crystal; system; functional; remark; result
Ge(111), with one H on each top Ge atom; etch step (*Ge)SiHCl2 → *GeH + SiCl2(g) (SiCl2 leaving), 1.25 nm² cell; HSE06-D3(BJ)//r²SCAN+rVV10; its k-points omit Γ, so the gap may be too wide; lowest unoccupied level of the slab (after the step, with any gaseous product gone, relative to vacuum) -3.05 eV
buckled-dimer Si0.5Ge0.5(100)p(2×2) surface without adsorbates; reacted RuO4 (split into ORu (on Ge and Si), 2 × O (on Ge and Si) and O (on Si)), 0.82 nm⁻² coverage; r²SCAN on r²SCAN+rVV10 geometries; "one random arrangement of the alloy; other products may be lower"; shift of the vacuum level by the adsorbate (relative to the adsorbate-free surface) 0.09 eV
a 5-atom Nb cluster on bare β-Mo2N(001); lowest form found, unreacted with the surface; PBEsol; "the same calculation in r2SCAN+rVV10 missed its lab check; the program warned about an electronic state"; binding energy per atom against free atoms (positive if bound) 6.82 eV
shorted capacitor of wurtzite Al0.67Sc0.33N (0001) on Pt(111) and under Nb-ended NbN(111); 8 cation planes thick, ordered alloy with zigzag chains of the rarer cation, fcc Pt and rock-salt NbN strained to fit the film, abrupt single-domain model, polarized away from the top interface; RPBE on r²SCAN+rVV10 geometries; "the same calculation in HSE06 missed its lab check; the top electrode is strained by up to 5.0%"; "electron barrier (interface that the polarization points away from) 1.11 eV; electron barrier (interface that the polarization points toward) 2.02 eV; hole barrier (interface that the polarization points away from) 1.92 eV; hole barrier (interface that the polarization points toward) 1.00 eV"